DFT results

Within PBE+D3(BJ), the (001) surface of CdO (Fm-3m) (11.9 Å film) (remark: doubtful: it includes the strain energy of another functional's geometry) is found to have a surface formation energy of 0.91 J m⁻². In experiments on CdO (Fm-3m), the mean surface energy is 0.5 J/m² (rough surface enthalpy from heat of dissolution of powder, heat of solution calorimetry).
Within DFT-PBE, the (010) facet of ordered Hf₀.₈Zr₀.₂N (Immm) (6.8 Å film) is found to have a vacuum work function of 2.28 eV.
Within DFT (LDA), the (112̄0) facet of rhombohedral Al₄C₃ (R3̄m) (5.0 Å film) is found to have an ionization energy of 4.78 eV.
Within SCAN, the (100) facet of RbAuI₃ (C2/m) (11.7 Å film) is found to have an ionization energy of 5.29 eV.
Within PBE+D3, a two-dimensional structure of SnCuO₂ (P4mm) (4 layers) (remark: doubtful) is found to have a vacuum work function of 5.23 eV.
LuScTi₂O₇ (C2) was studied in DFT-PBEsol, where its ε(0) equals 15.8.
The (110) facet of NiCoAl (F4̄3m) (5.8 Å film) was studied in DFT-PBE, where its surface formation energy equals 1.42 J m⁻².
Neutral interstitial lithium in LiC (Immm) (32-atom cell, Li-rich) was studied in DFT-r2SCAN, where its E_form equals 0.54 eV.
The (110) surface of rock-salt CdS (Fm-3m) (9.5 Å film) was studied in DFT-PBEsol, where its vacuum work function equals 5.01 eV. When CdS (P63mc) is measured, the work function is 4.7 eV.
The (100) surface of ZrTiO4 (Pmma) (3.9 Å film) was studied in RPBE, where its electron affinity (EA) equals 4.08 eV.
The (112̄0) facet of AgIn (P3m1) (8.2 Å film) was studied in DFT-PBE, where its theoretical bandgap energy equals 0.00 eV.
A carbon atom occupying a nitrogen lattice site in Zr₃N₄ (I4₁/amd) (1 in 16) was studied in r2SCAN+D3(BJ)-ATM (remark: doubtful: the cell isn't fully relaxed), where its total spin moment per cell equals 0.918 μ_B and its largest local spin magnetic moment μ_spin equals 0.345 μ_B.
Within DFT-r2SCAN, the (010) facet of ordered Sn₀.₅Ge₀.₅O₂ (P2₁/c) (9.8 Å film) is found to have an electron affinity (EA) of 6.33 eV.
Within r2SCAN+D3(BJ), ordered In₀.₂₅Ga₀.₇₅Te₀.₅Se₀.₂₅S₀.₂₅ (Cm) is found to have an average bond length from In to its 4 closest atoms of 2.715 Å and an average bond length from Ga to its 4 closest atoms of 2.522 Å.
Within WC, Pb2ZrTiO6 (I4mm) (remark: doubtful: it includes the strain energy of another functional's geometry) is found to have a mixing energy relative to PbTiO₃ and PbZrO₃ in the P4mm structure of 2.881 meV/atom.
Within DFT (LDA), PdNiSi₂ (P2₁/m) is found to have an average DOS within approximately ±0.2 eV of the Fermi level of 0.326 states/eV per atom.
Ge₄HfSn₂SiO₁₆ (P1) was studied in MACE-MPA-0 (machine-learned potential), where its E_form equals -2.06 eV/atom.
Within PBE+D3(BJ), a two-dimensional structure of ordered In₀.₅Ga₀.₅Se (R3m) (2 layers) is found to have a hole effective mass (harmonic mean over directions) of 1.875 mₑ.
Within SevenNet-0 (machine-learned potential), eitelite Na₂MgC₂O₆ is found to have an E_form of -1.94 eV/atom.
Within DFT-r2SCAN, ordered Li₃Sb₀.₅As₀.₅ (Amm2) is found to have an E_form of -0.77 eV/atom.
A neutral Ca vacancy in CaNi2O4 (C2/c) (28-atom cell) was studied in LAK, where its total spin moment per cell equals 6 μ_B and its largest local spin magnetic moment μ_spin equals 0.931 μ_B.
A neutral Bi-on-Sb antisite in a sheet of GeBiSbSe4 (28-atom cell) was studied in rev-vdW-DF2, where its z_max − z_min of the atomic positions equals 10.65 Å, its mean radial displacement of the defect's first coordination shell (positive outward) equals 0.051 Å and its largest displacement magnitude among host-lattice atoms equals 0.078 Å.
A thin film exposing the (100) face of Zr₂Zn (about 8 Å thick, with Au for the outermost Zn) was studied in DFT-PBE, where its average DOS within approximately ±0.2 eV of the Fermi level equals 1.176 states/eV per atom.
The (110) facet of TiSi (Fm3̄m) (3.6 Å film) was studied in DFT-PBEsol, where its vacuum work function equals 4.63 eV.